Al₃O₇P (space group R3m) | r2SCAN, harmonic | min ω_opt(Γ) (r2SCAN, < 0 if imaginary) 85 cm⁻¹ | max. phonon frequency at q = 0 (r2SCAN, without NAC) 1193 cm⁻¹ | lowest phonon frequency at cell-doubling wave vectors from r2SCAN (negative values denote imaginary modes) 99 cm⁻¹ | largest-magnitude imaginary frequency in the r2SCAN phonon spectrum (shown as negative, 0 if none) 0 cm⁻¹ | max. phonon freq. (r2SCAN) 1275 cm⁻¹ | r²SCAN mean phonon frequency 526 cm⁻¹
Be₃LiNaO₄ (space group I4/m) | r2SCAN, harmonic | min ω_opt(Γ) (r2SCAN, < 0 if imaginary) 117 cm⁻¹ | max. phonon frequency at q = 0 (r2SCAN, without NAC) 930 cm⁻¹ | lowest phonon frequency at cell-doubling wave vectors from r2SCAN (negative values denote imaginary modes) 102 cm⁻¹ | largest-magnitude imaginary frequency in the r2SCAN phonon spectrum (shown as negative, 0 if none) 0 cm⁻¹ | max. phonon freq. (r2SCAN) 1014 cm⁻¹ | r²SCAN mean phonon frequency 520 cm⁻¹
Al₂₈MgO₄₂ (space group P3) | r2SCAN, harmonic | min ω_opt(Γ) (r2SCAN, < 0 if imaginary) 49 cm⁻¹ | max. phonon frequency at q = 0 (r2SCAN, without NAC) 870 cm⁻¹ | lowest phonon frequency at cell-doubling wave vectors from r2SCAN (negative values denote imaginary modes) 24 cm⁻¹ | largest-magnitude imaginary frequency in the r2SCAN phonon spectrum (shown as negative, 0 if none) 0 cm⁻¹ | max. phonon freq. (r2SCAN) 898 cm⁻¹ | r²SCAN mean phonon frequency 491 cm⁻¹
RbKHf4Sb4ON (space group P4/mmm) | r2SCAN, harmonic | min ω_opt(Γ) (r2SCAN, < 0 if imaginary) -26 cm⁻¹ | max. phonon frequency at q = 0 (r2SCAN, without NAC) 563 cm⁻¹ | lowest phonon frequency at cell-doubling wave vectors from r2SCAN (negative values denote imaginary modes) -25 cm⁻¹ | largest-magnitude imaginary frequency in the r2SCAN phonon spectrum (shown as negative, 0 if none) -26 cm⁻¹ | max. phonon freq. (r2SCAN) 578 cm⁻¹
BiThZr (space group I4/mmm) | r2SCAN+rVV10, harmonic | min ω_opt(Γ) (r2SCAN, < 0 if imaginary) 58 cm⁻¹ | max. phonon frequency at q = 0 (r2SCAN, without NAC) 208 cm⁻¹ | lowest phonon frequency at cell-doubling wave vectors from r2SCAN (negative values denote imaginary modes) 18 cm⁻¹ | largest-magnitude imaginary frequency in the r2SCAN phonon spectrum (shown as negative, 0 if none) 0 cm⁻¹ | max. phonon freq. (r2SCAN) 210 cm⁻¹ | r²SCAN mean phonon frequency 111 cm⁻¹
AsO₅Ta (space group Cmc2₁) | r2SCAN, harmonic | min ω_opt(Γ) (r2SCAN, < 0 if imaginary) 79 cm⁻¹ | max. phonon frequency at q = 0 (r2SCAN, without NAC) 1057 cm⁻¹ | lowest phonon frequency at cell-doubling wave vectors from r2SCAN (negative values denote imaginary modes) 45 cm⁻¹ | largest-magnitude imaginary frequency in the r2SCAN phonon spectrum (shown as negative, 0 if none) 0 cm⁻¹ | max. phonon freq. (r2SCAN) 1061 cm⁻¹ | r²SCAN mean phonon frequency 407 cm⁻¹
O₂TeTm₂ (space group I4/mmm) | r2SCAN, harmonic | min ω_opt(Γ) (r2SCAN, < 0 if imaginary) 60 cm⁻¹ | max. phonon frequency at q = 0 (r2SCAN, without NAC) 547 cm⁻¹ | lowest phonon frequency at cell-doubling wave vectors from r2SCAN (negative values denote imaginary modes) -54 cm⁻¹ | largest-magnitude imaginary frequency in the r2SCAN phonon spectrum (shown as negative, 0 if none) -54 cm⁻¹ | max. phonon freq. (r2SCAN) 621 cm⁻¹
Cs₂Mo₃Te₄ (space group Pm3̄m) | r2SCAN, harmonic | min ω_opt(Γ) (r2SCAN, < 0 if imaginary) 30 cm⁻¹ | max. phonon frequency at q = 0 (r2SCAN, without NAC) 291 cm⁻¹ | lowest phonon frequency at cell-doubling wave vectors from r2SCAN (negative values denote imaginary modes) 18 cm⁻¹ | largest-magnitude imaginary frequency in the r2SCAN phonon spectrum (shown as negative, 0 if none) 0 cm⁻¹ | max. phonon freq. (r2SCAN) 293 cm⁻¹ | r²SCAN mean phonon frequency 131 cm⁻¹
Cu₂HgO₄ (space group I4₁/a) | r2SCAN, harmonic | min ω_opt(Γ) (r2SCAN, < 0 if imaginary) 91 cm⁻¹ | max. phonon frequency at q = 0 (r2SCAN, without NAC) 693 cm⁻¹ | lowest phonon frequency at cell-doubling wave vectors from r2SCAN (negative values denote imaginary modes) 59 cm⁻¹ | largest-magnitude imaginary frequency in the r2SCAN phonon spectrum (shown as negative, 0 if none) 0 cm⁻¹ | max. phonon freq. (r2SCAN) 693 cm⁻¹ | r²SCAN mean phonon frequency 344 cm⁻¹
CuO₆PdV (space group P4̄2₁m) | r2SCAN, harmonic | min ω_opt(Γ) (r2SCAN, < 0 if imaginary) 82 cm⁻¹ | max. phonon frequency at q = 0 (r2SCAN, without NAC) 777 cm⁻¹ | lowest phonon frequency at cell-doubling wave vectors from r2SCAN (negative values denote imaginary modes) 70 cm⁻¹ | largest-magnitude imaginary frequency in the r2SCAN phonon spectrum (shown as negative, 0 if none) 0 cm⁻¹ | max. phonon freq. (r2SCAN) 778 cm⁻¹ | r²SCAN mean phonon frequency 384 cm⁻¹
Be₄CdTe₅ (space group I4̄m2) | r2SCAN+rVV10, harmonic | min ω_opt(Γ) (r2SCAN, < 0 if imaginary) 40 cm⁻¹ | max. phonon frequency at q = 0 (r2SCAN, without NAC) 518 cm⁻¹ | lowest phonon frequency at cell-doubling wave vectors from r2SCAN (negative values denote imaginary modes) 24 cm⁻¹ | largest-magnitude imaginary frequency in the r2SCAN phonon spectrum (shown as negative, 0 if none) 0 cm⁻¹ | max. phonon freq. (r2SCAN) 518 cm⁻¹ | r²SCAN mean phonon frequency 240 cm⁻¹
La6WN8 (space group Fm-3m) | r2SCAN, harmonic | min ω_opt(Γ) (r2SCAN, < 0 if imaginary) -101 cm⁻¹ | max. phonon frequency at q = 0 (r2SCAN, without NAC) 636 cm⁻¹ | lowest phonon frequency at cell-doubling wave vectors from r2SCAN (negative values denote imaginary modes) -61 cm⁻¹ | largest-magnitude imaginary frequency in the r2SCAN phonon spectrum (shown as negative, 0 if none) -101 cm⁻¹ | max. phonon freq. (r2SCAN) 636 cm⁻¹
Ba₂In₄O₃Sc₆Y₂ (space group I4/mmm) | r2SCAN+rVV10, harmonic | min ω_opt(Γ) (r2SCAN, < 0 if imaginary) 42 cm⁻¹ | max. phonon frequency at q = 0 (r2SCAN, without NAC) 471 cm⁻¹ | lowest phonon frequency at cell-doubling wave vectors from r2SCAN (negative values denote imaginary modes) 16 cm⁻¹ | largest-magnitude imaginary frequency in the r2SCAN phonon spectrum (shown as negative, 0 if none) 0 cm⁻¹ | max. phonon freq. (r2SCAN) 471 cm⁻¹ | r²SCAN mean phonon frequency 181 cm⁻¹
O₂ScTl (space group R3̄m) | r2SCAN, harmonic | min ω_opt(Γ) (r2SCAN, < 0 if imaginary) 20 cm⁻¹ | max. phonon frequency at q = 0 (r2SCAN, without NAC) 516 cm⁻¹ | lowest phonon frequency at cell-doubling wave vectors from r2SCAN (negative values denote imaginary modes) -52 cm⁻¹ | largest-magnitude imaginary frequency in the r2SCAN phonon spectrum (shown as negative, 0 if none) -52 cm⁻¹ | max. phonon freq. (r2SCAN) 580 cm⁻¹
B₄C₄Mo₂Ti₃ (space group R3̄m) | r2SCAN, harmonic | min ω_opt(Γ) (r2SCAN, < 0 if imaginary) 50 cm⁻¹ | max. phonon frequency at q = 0 (r2SCAN, without NAC) 837 cm⁻¹ | lowest phonon frequency at cell-doubling wave vectors from r2SCAN (negative values denote imaginary modes) -30 cm⁻¹ | largest-magnitude imaginary frequency in the r2SCAN phonon spectrum (shown as negative, 0 if none) -30 cm⁻¹ | max. phonon freq. (r2SCAN) 842 cm⁻¹
Ag₂CsSSe₃V (space group C2) | r2SCAN+rVV10, harmonic | min ω_opt(Γ) (r2SCAN, < 0 if imaginary) 24 cm⁻¹ | max. phonon frequency at q = 0 (r2SCAN, without NAC) 405 cm⁻¹ | lowest phonon frequency at cell-doubling wave vectors from r2SCAN (negative values denote imaginary modes) 12 cm⁻¹ | largest-magnitude imaginary frequency in the r2SCAN phonon spectrum (shown as negative, 0 if none) 0 cm⁻¹ | max. phonon freq. (r2SCAN) 412 cm⁻¹ | r²SCAN mean phonon frequency 149 cm⁻¹
GeHfO₆Sr₂ (space group Fm3̄m) | r2SCAN, harmonic | min ω_opt(Γ) (r2SCAN, < 0 if imaginary) -80 cm⁻¹ | max. phonon frequency at q = 0 (r2SCAN, without NAC) 850 cm⁻¹ | lowest phonon frequency at cell-doubling wave vectors from r2SCAN (negative values denote imaginary modes) -15 cm⁻¹ | largest-magnitude imaginary frequency in the r2SCAN phonon spectrum (shown as negative, 0 if none) -80 cm⁻¹ | max. phonon freq. (r2SCAN) 850 cm⁻¹ | octahedral rotation mode frequency (r2SCAN, negative means imaginary) -80 cm⁻¹
Si₃₇Tc₁₁W₉Zn₃ (space group P4mm) | r2SCAN, harmonic | min ω_opt(Γ) (r2SCAN, < 0 if imaginary) 39 cm⁻¹ | max. phonon frequency at q = 0 (r2SCAN, without NAC) 454 cm⁻¹ | lowest phonon frequency at cell-doubling wave vectors from r2SCAN (negative values denote imaginary modes) 20 cm⁻¹ | largest-magnitude imaginary frequency in the r2SCAN phonon spectrum (shown as negative, 0 if none) 0 cm⁻¹ | max. phonon freq. (r2SCAN) 457 cm⁻¹ | r²SCAN mean phonon frequency 274 cm⁻¹
Hf₃NiPt₂ (space group Cmcm) | r2SCAN, harmonic | min ω_opt(Γ) (r2SCAN, < 0 if imaginary) 76 cm⁻¹ | max. phonon frequency at q = 0 (r2SCAN, without NAC) 201 cm⁻¹ | lowest phonon frequency at cell-doubling wave vectors from r2SCAN (negative values denote imaginary modes) 22 cm⁻¹ | largest-magnitude imaginary frequency in the r2SCAN phonon spectrum (shown as negative, 0 if none) 0 cm⁻¹ | max. phonon freq. (r2SCAN) 210 cm⁻¹ | r²SCAN mean phonon frequency 123 cm⁻¹
S₂Sb (space group C2/m) | r2SCAN+rVV10, harmonic | min ω_opt(Γ) (r2SCAN, < 0 if imaginary) 45 cm⁻¹ | max. phonon frequency at q = 0 (r2SCAN, without NAC) 479 cm⁻¹ | lowest phonon frequency at cell-doubling wave vectors from r2SCAN (negative values denote imaginary modes) -41 cm⁻¹ | largest-magnitude imaginary frequency in the r2SCAN phonon spectrum (shown as negative, 0 if none) -41 cm⁻¹ | max. phonon freq. (r2SCAN) 479 cm⁻¹
As₂Ca₃CdS₂Zn (space group R3m) | r2SCAN+rVV10, harmonic | min ω_opt(Γ) (r2SCAN, < 0 if imaginary) 51 cm⁻¹ | max. phonon frequency at q = 0 (r2SCAN, without NAC) 295 cm⁻¹ | lowest phonon frequency at cell-doubling wave vectors from r2SCAN (negative values denote imaginary modes) 31 cm⁻¹ | largest-magnitude imaginary frequency in the r2SCAN phonon spectrum (shown as negative, 0 if none) 0 cm⁻¹ | max. phonon freq. (r2SCAN) 319 cm⁻¹ | r²SCAN mean phonon frequency 164 cm⁻¹
MgZr8Al2Pb3SnN4 (space group Pm) | r2SCAN, harmonic | min ω_opt(Γ) (r2SCAN, < 0 if imaginary) 31 cm⁻¹ | max. phonon frequency at q = 0 (r2SCAN, without NAC) 503 cm⁻¹ | lowest phonon frequency at cell-doubling wave vectors from r2SCAN (negative values denote imaginary modes) 14 cm⁻¹ | largest-magnitude imaginary frequency in the r2SCAN phonon spectrum (shown as negative, 0 if none) 0 cm⁻¹ | max. phonon freq. (r2SCAN) 503 cm⁻¹ | r²SCAN mean phonon frequency 223 cm⁻¹
Cl₆N₃Nb₄Ti₂ (space group C2/m) | r2SCAN+D4, harmonic | min ω_opt(Γ) (r2SCAN, < 0 if imaginary) 129 cm⁻¹ | max. phonon frequency at q = 0 (r2SCAN, without NAC) 625 cm⁻¹ | lowest phonon frequency at cell-doubling wave vectors from r2SCAN (negative values denote imaginary modes) -58 cm⁻¹ | largest-magnitude imaginary frequency in the r2SCAN phonon spectrum (shown as negative, 0 if none) -58 cm⁻¹ | max. phonon freq. (r2SCAN) 625 cm⁻¹
TiO2 (space group Pbcn) | r2SCAN, harmonic | min ω_opt(Γ) (r2SCAN, < 0 if imaginary) 41 cm⁻¹ | max. phonon frequency at q = 0 (r2SCAN, without NAC) 822 cm⁻¹ | lowest phonon frequency at cell-doubling wave vectors from r2SCAN (negative values denote imaginary modes) 42 cm⁻¹ | largest-magnitude imaginary frequency in the r2SCAN phonon spectrum (shown as negative, 0 if none) 0 cm⁻¹ | max. phonon freq. (r2SCAN) 829 cm⁻¹ | r²SCAN mean phonon frequency 384 cm⁻¹ [lab value: TiO2 (rutile, P42/mnm): highest zone-centre phonon = 826 cm⁻¹ (Raman-active B2g mode)]